First-principles data

[MACE-MPA-0 (machine-learned potential)] InAl3N2As2 (R3m, No. 160): volume = 17.6 Å³/atom